r2SCAN gives the (1 0 1) SrCrO$_{3}$ surface [P4/mmm] an ionisation energy of 4.31 eV.
r²SCAN+rVV10 predicts that the (11$\bar{2}$0) BeReON$_{2}$H surface [R3m] has an ionisation energy of 5.20 eV.
r²SCAN+rVV10 gives the (1 0 2) Ca$_{12}$Mg$_{6}$Sb$_{4}$As$_{2}$S$_{9}$ surface [C2/m] an ionisation energy of 3.83 eV.
r2SCAN predicts that the (0001) PbO surface [R$\bar{3}$] has an ionisation energy of 4.92 eV.
r²SCAN+rVV10 predicts that the (1 1 0) GaSb-I surface has an ionisation energy of 4.68 eV. Measurements on the (110) surface of GaSb (F-43m) find an ionisation energy of 4.76 eV (single crystal, (110) face, photoelectric threshold).
r2SCAN gives the (100) surface of Mg2PdTe2 [I-42d] an ionisation energy of 4.63 eV.
r2SCAN gives the (010) surface of Ac2Mo3O12 [C2/c] an ionisation energy of 7.91 eV.
r²SCAN+U+rVV10 gives the (1 $\bar{2}$ 0) Na$_{4}$Fe$_{5}$O$_{10}$ surface [P$\bar{1}$] an ionisation energy of 4.75 eV.